DFT results

| Compound | Symmetry | Case | Method | Remark | Result |
|---|---|---|---|---|---|
| hydroxylated m-ZrO₂(1̄11) slab carrying 4.5 bridging OH per nm² | - | reaction Ru(tmm)(CO)3 → Ru(tmm)(CO)2* + CO (Ru(tmm)(CO)3 = tricarbonyl(trimethylenemethane)ruthenium) at a full inhibitor layer of butanethiol (bound by BuSH + OH* → C4H9S* + H2O; 3.0 per nm²), less one molecule per cell,, surface cell area 1.33 nm², p = 10 Pa | transition-state theory on ωB97M-V//r²SCAN+rVV10 | not checked against measurements; from a constrained structure, not a true saddle; other bonds change too; the constraint may raise the top; with estimated vibrations | log10(net TOF / s⁻¹) at 150 °C, without competing reactions -10.3; log10(net TOF / s⁻¹) at 250 °C, without competing reactions -8.5; log10(net TOF / s⁻¹) at 350 °C, without competing reactions -7.2 |
| the reaction CH2OH* → CHOH* + H* on Mo/N-terminated β-Mo2N(001) | - | - | harmonic transition-state theory on rev-vdW-DF2 | this method missed its lab check on barriers; the program warned about an electronic state | log10 of the forward rate constant in s⁻¹ at 200 °C 6.9; log10 of the forward rate constant in s⁻¹ at 300 °C 7.9; log10 of the forward rate constant in s⁻¹ at 400 °C 8.7; base-10 logarithm of the per-site reverse rate constant in s⁻¹ at 300 °C and unit coverages 6.8 |
| a-SiO₂ after densification | - | reaction Si-O + H2O → Si-OH + H-O of one molecule with one Si-O bond, one typical bond, r = 1.61 Å, θ(Si–O–Si) = 143°, nearest neighbors of attacked Si: 4 O, of leaving O: 2 Si | r²SCAN+rVV10 | this method missed its lab check on reaction energies; the glass is a bond-switching model | ΔG of reaction at 25 °C, 1 bar per gas 1.46 eV; ΔG of reaction at 400 °C, 1 bar per gas 2.06 eV; ΔG of reaction at 900 °C, 1 bar per gas 2.81 eV |
| the reaction CH3CNCH2* → CH2CNCH2* + H* on Al-terminated θ-CuAl2(001) | - | - | harmonic transition-state theory on r²SCAN+rVV10//rev-vdW-DF2 | the same calculation in rev-vdW-DF2 missed its lab check on barriers | log10 of the forward rate constant in s⁻¹ at 200 °C 0.2; log10 of the forward rate constant in s⁻¹ at 300 °C 2.4; log10 of the forward rate constant in s⁻¹ at 400 °C 3.9 |
| amorphous multicomponent oxide with In, Ga and Zn cations in a mole ratio of 1:1:2 | - | Zn atom (neighbours O at 1.88, 1.93 and 2.26 Å; H at 1.67 and 1.69 Å; nearest metal Ga at 2.78 Å; 1.67 Å from the defect) at an O vacancy holding two H (charge +1; as two H on metals; the missing O was bonded to 1 In and 3 Zn; nearest metals Zn at 1.8 Å, Zn at 2.1 Å, In at 2.1 Å, Zn at 2.6 Å and Zn at 3.5 Å) | LAK on r²SCAN geometries | a learned potential made the glass; this form is never the stable one in HSE06 | integrated s spin density within the atom's PAW sphere -0.014 electrons; l = 1 projected spin population in the atom's PAW augmentation sphere -0.012 electrons; l = 2 spin population in the atom's PAW augmentation sphere 0.109 electrons |
| GaRhZr | P6̄2m, no. 189 | r2SCAN-optimized geometry | PBEsol + Boltzmann transport with a constant mean free path | the same calculation in r2SCAN missed its lab check; so anisotropic that a polycrystal's value can lie far from the mean | 295 K ordinary Hall coeff. (low field, B along a, − for electrons, + for holes) -1.66 ×10⁻¹⁰ m³/C; ordinary Hall resistivity per unit field ρH/B at 295 K for weak B along c (negative for electron-like conduction) 3.56 ×10⁻¹⁰ m³/C; ordinary RH at 295 K (low-field limit, directional average, negative if electron-like) 0.084 ×10⁻¹⁰ m³/C |
| pristine (100) surface of TiN | - | MoCl5 adsorbed on a full inhibitor layer of butylphosphonic acid (bound by BuPO3H2 → PC4H10O3* + ½ H2; 5.6 per nm²), supercell area of 1.78 nm² | optB88-vdW//r²SCAN+rVV10 | not checked against measurements; the adsorbed precursor is ionized, so this holds only at about one per cell | adsorption energy for molecular (undissociated) adsorption, negative if favourable -1.21 eV |
| t-HfO₂:Sr (P42/nmc) with 3.12% Sr on the cation sublattice and 1.56% charge-compensating V_O on the O sublattice | - | +3% biaxial strain relative to the polar phase's (111) plane, lowest-energy orientation for this phase, one Hf₃₁SrO₆₃ SQS cell | r²SCAN+rVV10 | not checked against measurements; the tetragonal cell is distorted, and is tetragonal only on average | pseudocubic short-axis length 5.128 Å; median of the three pseudocubic lattice parameters 5.141 Å; longest pseudocubic lattice parameter 5.208 Å |
| electron-induced fragmentation of gas-phase PtO into O⁺, a neutral platinum atom and 2 outgoing electrons | - | - | r²SCAN-D4//ωB97X-D3(BJ) | not checked against measurements; includes a large, rough spin-orbit shift; a ground state's spin is unsure | thermochemical threshold at 0 K 18.31 eV |
| interstitial carbon near the interfaces of SiO₂ on the polar basal faces of 4H-SiC | - | 0.9 Å into the amorphous SiO2 from interface 1, the Si face, (0001), of 4H-SiC against SiO2, bonded to 1 C + 1 O + 1 Si at charge +2, bonded to 1 C + 2 Si at charge -2, Fermi level at the VBM of 4H-SiC, against graphite | DFT (r2SCAN) | one site in one model; the defect moves or rebonds away from this site; not checked against measurements | formation energy (q = +2) -0.20 eV; formation energy (q = 0) 1.37 eV; formation energy (q = -1) 3.28 eV; formation energy (q = -2) 6.01 eV |
| zincblende AsGa | F4̄3m, no. 216 | gallium monovacancy, charge -2, spin 1/2, about C3v symmetry, nucleus: As with 4 Ga at 2.45 to 2.48 Å, 4.03 Å from the atom with the most spin, mean of 3 alike | hybrid DFT (HSE06) | sensitive to the k-mesh; the isotropic part lacks core polarization; in a test radical the isotropic part was over 25% off the all-electron value | ⁷⁵As isotropic hyperfine coupling constant a_iso 27.8 MHz; ⁷⁵As anisotropic hyperfine constant b (A∥ = a + 2b) 17.1 MHz |
| hydrogenated amorphous SiCN with 21 atomic percent hydrogen (simulated as Si₄₆N₃₂C₂₆H₂₈) | - | reaction Si-H + NH3 → Si-NH2 + H2 of one molecule with one Si-H bond, at a representative 1.49 Å Si–H bond, with the attacked Si coordinated by 1 H, 1 N and 2 C, and the leaving H by 1 Si | r²SCAN on r²SCAN+rVV10 geometries | not checked against measurements; the glass is a bond-switching model; other bonds change too; this glass's gap and easiest reactions may be those of defects | pre-reaction complex (PRC) formation energy from the free gas molecule and the empty glass host 0.46 eV |